First-principles data

## tetragonal Pd₂CoF₆ (P4₂/mnm, #136)
r2SCAN results
magnetization M: 0.11 μB per atom

## hexagonal MnTe (P6₃/mmc, #194)
PBE results
remark: not the ground state
magnetization M: 2.06 μB per atom